According to AM05, Pb3S2Te (space group C2/c) has a direction-averaged hole mass mh (harmonic mean) of 0.134 m_e.
According to DFT (LDA), N2PbZr (space group R-3m) (remark: doubtful: the gap is so narrow that the bands may be inverted) has a direction-averaged hole mass mh (harmonic mean) of 0.338 m_e.
At the DFT-PBEsol level, GeO8SiSn2 (space group I-4m2) shows a direction-averaged hole mass mh (harmonic mean) of 2.729 m_e, a polycrystalline shear modulus in the Voigt-Reuss-Hill approximation of 81.30 GPa, a Young's modulus (Voigt–Reuss–Hill average) of 214.4 GPa, a second-order elastic constant C11 of 341.1 GPa and a second-order elastic constant C12 of 72.99 GPa.
According to DFT (r2SCAN), Mg6SnO8 (space group Fm-3m) (+0.75% biaxial strain in the (001) plane) (remark: doubtful) has a direction-averaged hole mass mh (harmonic mean) of 1.577 m_e.
At the HLE16 level, AgH4K3 (space group Imm2) (remark: doubtful) shows a direction-averaged hole mass mh (harmonic mean) of 2.250 m_e.
According to rev-vdW-DF2, Mo2SeTe7W2 (space group P3m1) (+2% uniaxial strain along [1-100], other dimensions held) has a direction-averaged hole mass mh (harmonic mean) of 1.381 m_e, a strain energy Es of 3.874 meV/atom and a uniaxial tensile stress (negative in compression) of 2.536 GPa.
At the DFT-PBEsol level, Cs3F4In (space group R3m) shows a direction-averaged hole mass mh (harmonic mean) of 3.347 m_e.
At the PBEsol+D3 level, Cd7STe6 (space group I-4m2) shows a direction-averaged hole mass mh (harmonic mean) of 0.152 m_e.
According to GLLB-SC, LiNaTe2Zn (space group P3m1) has a direction-averaged hole mass mh (harmonic mean) of 0.446 m_e.
According to DFT-PBEsol, AlMgScTe4 (space group I-4) (-1% uniaxial strain along [110]) has a direction-averaged hole mass mh (harmonic mean) of 0.951 m_e, a strain energy Es of 0.349 meV/atom and a uniaxial tensile stress (negative in compression) of -0.329 GPa.
At the DFT-PBEsol level, scandium tantalate (ScTaO4) (space group Cmmm) shows a direction-averaged hole mass mh (harmonic mean) of 2.111 m_e, a polycrystalline shear modulus in the Voigt-Reuss-Hill approximation of 95.25 GPa, a Young's modulus (Voigt–Reuss–Hill average) of 247.1 GPa, a polycrystalline Poisson's ratio ν (Hill average) of 0.297 and a longitudinal sound velocity vl (polycrystalline) of 6.978 km s⁻¹.
According to mTASK, zinc-blende gallium nitride (+0.8% uniaxial strain along [110]) has a direction-averaged hole mass mh (harmonic mean) of 0.371 m_e. When unstrained GaN (P63mc) is measured, the hole mass is 0.6 m_e (density-of-states).
At the DFT (r2SCAN) level, Sr2ZrSnO6 (space group Fm-3m) (remark: doubtful) shows a direction-averaged hole mass mh (harmonic mean) of 1.233 m_e.
At the rVV10 level, C6H9BrN2Se2 (space group C2/c) (remark: doubtful) shows a direction-averaged hole mass mh (harmonic mean) of 2.799 m_e.
At the DFT (r2SCAN) level, Bi2GeO5 (space group Cmc2_1) (-1% biaxial strain in the (100) plane) shows a direction-averaged hole mass mh (harmonic mean) of 1.526 m_e, a strain energy Es of 1.308 meV/atom and a mean in-plane normal stress in the tension-positive convention of -1.160 GPa.
At the DFT (r2SCAN) level, AgAuLa2O4 (space group P-1) (+1% uniaxial strain along [010]) (remark: doubtful) shows a direction-averaged hole mass mh (harmonic mean) of 0.853 m_e.
At the SCAN level, Al4SnSb2Se (space group I-42m) shows a direction-averaged hole mass mh (harmonic mean) of 0.272 m_e.
According to DFT (LDA), BaGa2GeO6 (space group R-3) (remark: doubtful) has a direction-averaged hole mass mh (harmonic mean) of 2.509 m_e.
According to r²SCAN+rVV10, Mg2ZnO3 (space group P21/m) has a direction-averaged hole mass mh (harmonic mean) of 1.375 m_e.
According to r²SCAN+D3(BJ), C18H14N2S4 (space group P2_1/c) (-0.5% biaxial strain in the (100) plane) (remark: doubtful) has a direction-averaged hole mass mh (harmonic mean) of 4.332 m_e.
According to mBJ, 8H-SiC (space group P63mc) (-1.6% biaxial strain in the (11-20) plane) has a direction-averaged hole mass mh (harmonic mean) of 0.597 m_e. Experiment gives unstrained SiC (6H, P63mc) a hole mass of 1 m_e.
At the DFT-PBEsol level, Ba2BiCa2SSb (space group I4mm) (remark: doubtful) shows a direction-averaged hole mass mh (harmonic mean) of 0.187 m_e.
According to DFT-PBEsol, titanium dioxide(B) (space group C2/m) (+2.25% shear strain between [001] and [010]) (remark: doubtful) has a direction-averaged hole mass mh (harmonic mean) of 3.769 m_e. Experimentally, unstrained TiO2 (anatase, I41/amd) has a hole mass of 0.8 m_e.
According to rVV10, C14H4S12 (space group P-1) (-3% biaxial strain in the (001) plane) (remark: doubtful) has a direction-averaged hole mass mh (harmonic mean) of 1.465 m_e.
According to HSE06+D3, C7H5NO5 (space group P-1) (-0.8% biaxial strain in the (100) plane) (remark: doubtful) has a direction-averaged hole mass mh (harmonic mean) of 3.556 m_e.
According to DFT-PBEsol, RaSb2O6 (space group P-31m) has a direction-averaged hole mass mh (harmonic mean) of 2.056 m_e.
At the DFT-PBEsol level, Ag3CuS2 (space group I4_1/a) (+1.6% biaxial strain in the (001) plane) (remark: doubtful) shows a direction-averaged hole mass mh (harmonic mean) of 0.588 m_e.
At the DFT-PBEsol level, Ba2Bi2Mg (space group Cmc2_1) (-2.4% uniaxial strain along [010]) shows a direction-averaged hole mass mh (harmonic mean) of 0.194 m_e, a strain energy Es of 2.462 meV/atom and a uniaxial tensile stress (negative in compression) of -0.802 GPa.
According to DFT (LDA), C12H8AgN5O3 (space group C2) has a direction-averaged hole mass mh (harmonic mean) of 3.457 m_e.
At the GLLB-SC level, carbon diselenide (CSe2) (space group Pa-3) (at 0.5 GPa) shows a direction-averaged hole mass mh (harmonic mean) of 1.123 m_e.
According to DFT-PBEsol, Tl2LiAgBr2Cl2 (space group Pmm2) has a direction-averaged hole mass mh (harmonic mean) of 0.715 m_e and an optical transition energy (median) of 5.854 eV.
At the HSE06+D3 level, C7H8N4Te (space group P2_1) (at 3 GPa) (remark: doubtful) shows a direction-averaged hole mass mh (harmonic mean) of 1.661 m_e.